Calculations on ordered CdSe0.5S0.5 (P213) with r2SCAN+rVV10 yield a theoretical bandgap energy of 0.65 eV.

With HSE06, we obtain for InLi5O4 (Pbca) a theoretical bandgap energy of 4.23 eV.

Calculations on Ni4MgNd (F-43m) with r2SCAN (remark: 4f levels left out) yield a theoretical bandgap energy of 0.00 eV.

With HSE06, we obtain for Sc2CoSbI2 (P3m1) a theoretical bandgap energy of 1.15 eV.

With r2SCAN, we obtain for Heusler Ru2MnSi (Fm-3m) a theoretical bandgap energy of 0.00 eV.

With HSE06, we obtain for GaZr2TaO8 (I-4) a theoretical bandgap energy of 5.03 eV.

Calculations on Sn2AlAgS4 (P21/c) with r2SCAN+rVV10 yield a theoretical bandgap energy of 2.04 eV.

With HSE06, we obtain for AlAgGe2S4 (P21/c) a theoretical bandgap energy of 2.57 eV.

With HSE06, we obtain for alpha-aluminium sulphide a theoretical bandgap energy of 3.92 eV. As measured, it has a band gap of 4.1 eV (α, 300 K).

With r2SCAN, we obtain for WNb2Si2 (P4/mbm) a theoretical bandgap energy of 0.00 eV.

With G0W0 with spin-orbit coupling, we obtain for TaMoTeF15 (P-3) a theoretical bandgap energy of 6.66 eV.

Calculations on Ca3Al2O6 (C3A) (I4/mmm) with HSE06 yield a theoretical bandgap energy of 4.21 eV.

With r2SCAN, we obtain for CdHg5Nb3Ta18Ti3 (Cmm2) a theoretical bandgap energy of 0.00 eV.

With HSE06+D3, we obtain for Ag2WS4 (silver tetrathiotungstate) (I-42m) a theoretical bandgap energy of 1.95 eV.

With DD-r2SCANH with spin-orbit coupling, we obtain for GaPbF7 (C2/m) a theoretical bandgap energy of 5.94 eV.

With HSE06, we obtain for Li8NaSb3 (P-3m1) a theoretical bandgap energy of 1.20 eV.

Calculations on Al8AcBa3 (Pmma) with r2SCAN yield a theoretical bandgap energy of 0.00 eV.

With DD-r2SCANH with spin-orbit coupling, we obtain for ZnSi3C2N2 (P-4m2) a theoretical bandgap energy of 3.44 eV.

Calculations on UAgRbTeS2 (Cmcm) with HSE06 yield a theoretical bandgap energy of 1.41 eV.

With HSEsol, we obtain for HfPd5Mg6Br36 (P321) a theoretical bandgap energy of 2.21 eV.

With HSE06, we obtain for Pb2HfO6 (P42/mnm) a theoretical bandgap energy of 2.18 eV.

Calculations on SnBeMg15Si15As24P8 (P1) with r2SCANh yield a theoretical bandgap energy of 1.76 eV.

With r2SCAN+rVV10, we obtain for Al2Zn3Cu (P63/mmc) a theoretical bandgap energy of 0.00 eV.

With HSE06, we obtain for Mg2SnSe4 (P2/m) a theoretical bandgap energy of 0.97 eV.